Computed values

Crystal, Case, Functional, Result
gaseous SnCl(OH), name: chloro(hydroxo)tin, ωB97M-V//ωB97X-D3(BJ), Sn 5p share of the extra electron's orbital in the relaxed anion 87 %; O 2p share of the extra electron's orbital in the relaxed anion 6 %; root-mean-square radius of the extra electron's orbital in the relaxed anion 2.1 Å
gaseous SnF2, name: tin difluoride, ωB97M-V//ωB97X-D3(BJ), Sn 5p share of the extra electron's orbital in the relaxed anion 90 %; F 2p share of the extra electron's orbital in the relaxed anion 7 %; root-mean-square radius of the extra electron's orbital in the relaxed anion 2.2 Å